{"formula": "an O vacancy with added 2 H near the interface of amorphous La2O3 on amorphous HfO2", "case": "0.5 Å into the amorphous HfO2 from interface 1", "xc": "HISS", "remark": "one site in one model; shallow levels aren't counted; the passivant doesn't stay bonded at the defect; includes a wider rearrangement of the stack; its depth differs with its charge", "stable charge with the Fermi level at the VBM of amorphous La2O3 [e]": 4, "stable charge with the Fermi level at the CBM of amorphous La2O3 [e]": -2}